Calculated properties

cubic ZrN in Fm-3m, suspended (110)-oriented film, 1.13 nm in thickness,, 7-atomic-layer-thick film / r2SCAN (remark: magnetic here, unlike the bulk, perhaps spuriously) / Fermi-level DOS per atom 0.387 states/(eV atom)
Zn-substituted GaAlAs2 (P-4m2, 12.5% of the Ga sublattice, dopant concentration 1.4×10²¹ cm⁻³), chemically ordered alloy, periodic neutral impurities, r2SCAN lattice of the undoped host, spin-orbit coupling neglected / TASK on r²SCAN geometries (remark: the same calculation in HSE06 missed its lab check) / computed bandgap shift of the undoped host with the same number of holes and a uniform compensating background 0.029 eV / conductivity effective mass of the undoped host with an equal hole concentration in jellium 0.507 m_e / ħω_p (unscreened, undoped host with jellium background, equal hole density) 1.93 eV
In on Al's site near the interface of Al2O3 on As-terminated In0.5Ga0.5As(001), 0.4 Å into amorphous Al2O3 from interface 1, the upper As-terminated In0.5Ga0.5As(001) face against Al2O3, site bonded to 4 O / HSE06 (remark: one site in one model) / total spin moment in charge state -2 0.00 Bohr magnetons / distance from the In atom to its nearest bonded neighbor, O, in the -2 charge state 2.187 Å / Q(In) from IAO analysis, charge state -2 0.48 e
amorphous In-Ga-O with In:Ga = 3:1, O atom (bonded to 3 In and 1 Ga; 2.44 Å from the defect) at interstitial H (charge -1; as H on metal; nearest metals In at 1.9 Å, In at 1.9 Å, In at 2.4 Å, In at 3.1 Å and In at 3.2 Å) / HSE06 on r²SCAN geometries (remark: such values missed their lab check; a learned potential made the glass; usually not the lowest form at this charge) / ¹⁷O QCC (C_Q) -3.78 MHz
protonolysis reaction TaFI4(g) + HF(g) → TaF2I3(g) + HI(g) / PW6B95-D3(BJ)//ωB97X-D3(BJ) (remark: the same calculation in ωB97M-V missed its lab check on transition metals' reaction enthalpies) / enthalpy of reaction at 298 K -47.3 kJ/mol
o-Hf0.5Zr0.5O2 (Pca2_1) anion-doped with S on 1.56% of the anion sublattice, zero stress, single Hf16Zr16O63S SQS, single domain, axis 1 ∥ long axis, axis 3 ∥ P (fluorite reference) / r²SCAN+rVV10 (remark: not checked against measurements) / e33 piezoelectric coefficient -1.58 C/m2 / e31 piezoelectric coefficient -1.58 C/m2 / e32 piezoelectric coefficient -1.67 C/m2 / e15 piezoelectric coefficient -0.25 C/m2 / e24 piezoelectric coefficient 0.71 C/m2
(01-12) GaF3 at the fivefold site, ligand transfer F* + HI → I* + HF, which hands I to a top Ga atom (originally bonded to 5 F), in-plane supercell area: 2.01 nm2 / ωB97M-V//r²SCAN+rVV10 (remark: r2SCAN+rVV10 missed its lab check on barriers; a barrierless path may exist; a lower path may exist; the product has a lower form; the saddle may be that of another motion) / effective barrier including desorption, defined as the largest rise from any state to a later state 1.42 eV
amorphous InGaZnO4 (cooled at 3 K/ps), O atom (neighbours Ga at 1.88 Å (which has 4 O), Zn at 1.93 Å (4 O), Zn at 2.08 Å (4 O), Zn at 2.11 Å (4 O); 2.5 Å from the defect) at an O vacancy (charge +2; the missing O was bonded to 1 In, 1 Ga and 2 Zn; nearest metals Zn at 2.1 Å, In at 2.2 Å, Zn at 2.3 Å, Ga at 2.6 Å and Ga at 3.6 Å) / r²SCAN with half a core hole (remark: such values missed their lab check; a learned potential made the glass; includes a lasting rearrangement of the glass) / O K-edge absorption onset shift relative to the same atom without the defect -0.08 eV / shift in the center of gravity of the O K-edge absorption relative to the same atom without the defect -0.04 eV
gaseous Ni(CO)3(CNMe), name: tricarbonyl(methyl isocyanide)nickel / r²SCAN-D4//ωB97X-D3(BJ) (remark: not checked against measurements; the double hybrid and the other functionals disagree) / adiabatic electron affinity for forming the anion as weakly bound fragments 0.40 eV
interstitial H in amorphous In-Si oxide (In:Si = 5:1), Fermi level at the conduction band minimum, against ½H2 / DD-PBE0 (remark: a learned potential made the glass; not checked against measurements; some of its traps are shallow in r2SCAN, and may ionise in a larger cell) / SD of E_form over sites (charge state -1) 0.44 eV
amorphous In-Zn-O with In:Zn = 1:1, mean spectrum of 8 random O atoms, non-defective cell, melt-quench realization 6, spectrum broadened by 1 eV, photon energies calibrated using the experimental ZnO peak / LAK with a full core hole on r²SCAN geometries (remark: such values missed their lab check; a learned potential made the glass) / oxygen K-edge photoabsorption onset (defined by σ reaching 0.25 Mb) 531.71 eV / centroid energy of the O K-edge absorption spectrum between 528 and 548 eV 538.34 eV / position of the only O K-edge absorption peak 533.9 eV
amorphous phase of In-Ga-Zn-O with 5:1:6 cation stoichiometry, Ga atom (with a share of the trapped electrons; neighbours O at 1.91, 1.93 and 1.98 Å; nearest metal Zn at 2.42 Å; 1.71 Å from the defect) at an O vacancy with one H 2.0 Å away (charge -1; as H on metal; the missing O was bonded to 1 In, 1 Ga and 1 Zn; the metals nearest to the vacant site are Zn at 1.6 Å, Ga at 1.7 Å, In at 2.3 Å, Zn at 3.4 Å and In at 3.4 Å) / r2SCAN (remark: not checked against measurements; a learned potential made the glass; it may ionize in a larger cell; metals trap two of the electrons, and in HSE06 such forms are almost never as stable as charge +1; without the cell's charged background, about 0.2 eV higher per unit of positive charge; with the core hole its sign may differ) / initial-state ΔBE(Ga 1s) vs. the Ga mean in the defect-free film -0.30 eV / initial-state ΔBE(Ga 1s) vs. the same atom without the defect -0.18 eV
individual nickel atom adsorbed on the (111) surface of gold under an equibiaxial compressive strain of 1.5% / r²SCAN+rVV10 (remark: not checked against measurements) / lowest hopping diffusion barrier 0.132 eV
HCl adsorbed on Si-terminated NbSi2(10-12) precovered with 5.2 Cl per nm², periodic surface cell of 1.53 square nanometres / rev-vdW-DF2 / internal Cl-H bond length of the adsorbate 1.31 Å
amorphous Si2N2O, reaction Si-O + CH3OH → Si-OCH3 + H-O of one molecule with one Si-O bond, at one 1.64 Å bond picked as typical, with the attacked Si bonded to 1 O and 3 N, and the leaving O to 2 Si at an angle of 114° to the bond / r²SCAN+rVV10 (remark: a learned potential made the glass; other bonds change too; the attacked bond doesn't fully break) / ZPVE contribution to the reaction energy ΔE_r (w.r.t. the gas-phase reactant and guest-free glass) 0.13 eV
reaction CoCp(CO)2(g) + 4 O3(g) → Co(s) + 7 CO2(g) + 5/2 H2(g) / RPBE//rev-vdW-DF2 (remark: this method missed its lab check, putting depositions too far uphill) / ΔE_elec of reaction -30.57 eV / Δ_rG at 200 °C, p_i = 1 bar for every gas -33.33 eV / Δ_rG at 300 °C, p_i = 1 bar for every gas -33.86 eV / Δ_rG at 400 °C, p_i = 1 bar for every gas -34.39 eV
β-Si3N4(0001) with 6.0 NH2 and 6.0 NH per nm², reaction N-SiH2(NEt2)* + NH2 → N-SiH2(NEtCHMe)* + NH3 (hydrogen abstraction by a radical; following N-H* + SiH2(NEt2)2 → N-SiH2(NEt2)* + HNEt2; the grafted Si is bonded to one NH of the surface), 1.50 nm² cell / HSE06-D3(BJ)//r²SCAN+rVV10 (remark: not checked against measurements; no other adsorption site was searched) / E(pre-reaction complex) − E(surface) − E(gas-phase reactant) -0.07 eV
Ru(EtCp)2 adsorbed on fluorinated rutile TiO2(110), with 5.2 terminal F and 5.2 bridging F per nm², coverage 0.87 per nm², intact / r²SCAN+rVV10 (remark: the gap nearly closes, so it's sensitive to the cell and method; the surface is metastable, as it has a lower form) / shortest non-bonded adsorbate H to surface Ti distance 3.18 Å / largest Ru-C bond length change upon adsorption 0.057 Å / largest Δd(C-C) on adsorption 0.013 Å
a shorted capacitor of wurtzite Al0.67Sc0.33N (0001) on Al(111) and under Ru(0001), 8 cation planes thick, ordered alloy with zigzag chains of the rarer cation, fcc Al and hcp Ru strained to fit the film, abrupt single-domain model, polarized away from the top interface, at the interface that the polarization points toward / r²SCAN+rVV10 (remark: not checked against measurements) / distance between the film's outermost cation plane and the first electrode plane 2.70 Å / buckling of the first electrode layer 0.03 Å / Bader charge per unit area of the electrode half nearer the interface -2.93 e/nm² / mean QTAIM charge of the outermost N atoms in the film -2.24 e / height of the film's outermost N atom relative to its last cation plane -0.51 Å
Hf(MeCp)2N adsorbed on Hf/N-terminated HfN(100) / rev-vdW-DF2 (remark: an adsorbate's ring lies on the surface, and has nearly left its metal) / internal Hf-H bond length of the adsorbate 2.09 Å / internal C-H bond length of the adsorbate 1.17 Å / internal Hf-N bond length of the adsorbate 1.90 Å
α-cristobalite SiO2(101) with 4.9 single Si-OH groups per nm², reaction O-ZnMe* + H → O-Zn(CH2)* + H2 (hydrogen abstraction by a radical; following O-H* + ZnMe2 → O-ZnMe* + CH4; the grafted Zn is bonded to one O of the surface), 1.63 nm² simulation cell / transition-state theory on HSE06-D3(BJ)//r²SCAN+rVV10 (remark: not checked against measurements) / log10 of the gas-surface reaction rate in s⁻¹ per free site at a reactant gas pressure of 1 Torr and 100 °C 1.7 / log10 of the gas-surface reaction rate in s⁻¹ per free site at a reactant gas pressure of 1 Torr and 200 °C 2.3 / log10 of the gas-surface reaction rate in s⁻¹ per free site at a reactant gas pressure of 1 Torr and 300 °C 2.7 / log10 of the gas-surface reaction rate in s⁻¹ per free site at a reactant gas pressure of 1 Torr and 400 °C 3.0
orthorhombic HfO2 in Pca21, pair made of Mg on the Hf site and C on the O site (Mg_Hf–C_O), charge +1, spin 1/2, on the O site with 3 Hf at a mean 2.10 Å, about C1 symmetry, nucleus: O with 4 Hf at 2.09 to 2.29 Å, 2.59 Å from the atom with the most spin / r²SCAN on HSE06 geometries (remark: the electron may be partly the host's own; in a test radical the isotropic part was over 25% off the all-electron value) / isotropic hyperfine interaction with the oxygen-17 nucleus -11.4 MHz / ¹⁷O dipolar hyperfine coupling T (A∥ = a_iso + 2T) -3.54 MHz
amorphous In-Zn-O with In:Zn = 2:1, In atom (neighbours O at 2.06, 2.07, 2.14, 2.19 and 2.23 Å; nearest metal Zn at 3.04 Å; 2.48 Å from the defect) at an O vacancy (charge +2; the missing O was bonded to 3 In; nearest metals In at 2.0 Å, In at 2.5 Å, In at 3.4 Å, In at 3.5 Å and In at 3.7 Å) / LAK on r²SCAN geometries (remark: such values missed their lab check, which had only other elements; a learned potential made the glass) / ¹¹⁵In NMR quadrupolar coupling parameter C_Q 215 MHz / electric-field-gradient (EFG) asymmetry η 0.83
reaction Co(cyclo[CCHCHCHCH])(CO)2* → Co(CO)2* + cyclo[CCHCHCHCH]* on Co/Si-terminated CoSi2(110) / rev-vdW-DF2 (remark: this method missed its lab check) / intrinsic activation energy of the surface step, from the adsorbed reactant 0.85 eV